Simulation summary

HSE06 predicts that Ba2Cu3 intermetallic (R-3m, rhombohedral) has a cell volume per atom of 30.3 Å³ per atom.
PBEsol gives the copper indium bismuth selenide CuIn2BiSe2 (I-4m2, tetragonal) a Voigt–Reuss–Hill shear modulus of 14.72 GPa, a VRH-averaged elastic modulus E of 40.22 GPa, a C11 of 77.62 GPa, a C12 of 33.85 GPa, a C13 of 43.05 GPa and a C33 of 58.13 GPa.
r²SCAN+SOC predicts that CaCdLaAg (P4mm) has an average DOS within approximately ±0.2 eV of the Fermi level of 0.759 states/eV per atom and a mean Fermi speed of 3.704 10⁵ m/s.
HSE06 gives Mg2RuIn2Ga intermetallic (C2/m, monoclinic) an average DOS within approximately ±0.4 eV of the Fermi level of 0.333 states/eV per atom, a Voigt–Reuss–Hill shear modulus of 42.83 GPa, a VRH-averaged elastic modulus E of 109.6 GPa, a Γ-point frequency of the computational cell's topmost phonon branch of 277.4 cm^-1, an isotropic Poisson ratio (VRH) of 0.280 and a polycrystalline longitudinal sound velocity of 4.690 km/s.
r²SCAN+D3(BJ) predicts that CuC2N3 (Cmcm) (+2% biaxial strain in the (001) plane, other dimensions held) has an E_strained − E_unstrained of 1.035 meV per atom and a direction-averaged in-plane stress σip (positive for tension) of 0.603 GPa.
HSE06 predicts that B2 MnPd (Pm-3m, cubic) (+2.4% equibiaxial strain in (001)) (remark: not the ground state) has an average DOS within approximately ±0.2 eV of the Fermi level of 0.298 states/eV per atom, a spin polarisation of the electronic states near the Fermi level of -21.84 %, a max. atomic spin moment ms of 4.480 μB and a direction-averaged in-plane stress σip (positive for tension) of 1.200 GPa. Experimentally, unstrained MnPd (P4/mmm) has an ordered moment of 4.4 μB (for Mn, neutron diffraction).
r2SCAN gives the palladium tin phosphide Pd5SnP (P4/mmm, tetragonal) an enthalpy of formation of -0.56 eV/atom.
r2SCAN gives the gallium aluminum phosphide GaAl4P5 (I-4, tetragonal) (remark: without LO-TO splitting) a top zone-centre optical mode of 443 cm^-1.
PBEsol gives ZrP2O6F2 (P-3m1, trigonal) (remark: doubtful: it includes the strain energy of another functional's geometry) an enthalpy of formation of -2.80 eV/atom.
PBEsol predicts that the aluminum selenide Al2Se5 (I4/m, tetragonal) (+1% equibiaxial strain in (001)) has an E_strained − E_unstrained of 0.577 meV per atom and a direction-averaged in-plane stress σip (positive for tension) of 0.450 GPa.
rev-vdW-DF2 gives CuGa3As2Se2 (P-4m2) a lowest zone-centre optic mode frequency (negative when imaginary) of 57.35 cm^-1.
PBEsol+D3(BJ) predicts that Na2La2Se3S (Cm, monoclinic) (remark: doubtful) has a CBM effective mass of 0.49 m0.
optB86b-vdW predicts that Y3O4Br (P4/mmm, tetragonal) has a CBM effective mass of 0.42 m0.
r2SCAN predicts that CrSi2-type tantalum digermanide has a lowest zone-centre optic mode frequency (negative when imaginary) of 73.08 cm^-1.
HSE03 gives Cs2ZnCl2F3 (Cmmm, orthorhombic) (remark: doubtful: the cell and its end members may not have kept one structure) a mixing energy relative to Cs2ZnF5 and Cs2ZnCl5 in the P4/mmm structure of -77.92 meV per atom.
r2SCAN predicts that TiNi2Al (Fm-3m) has a lowest zone-centre optic mode frequency (negative when imaginary) of 116.2 cm^-1.